{"compound": "isolated neutral Ta–Pb atom pair", "system": "lowest electronic state found, head-on collision, by centre-of-mass energy", "method": "scalar-relativistic PBE0", "remark": "not checked against measurements; lacks spin-orbit coupling, which matters here", "apsis of the collision at 1 eV [angstrom]": 2.126, "apsis of the collision at 3 eV [angstrom]": 2.020, "apsis of the collision at 10 eV [angstrom]": 1.822, "apsis of the collision at 30 eV [angstrom]": 1.579, "apsis of the collision at 100 eV [angstrom]": 1.288}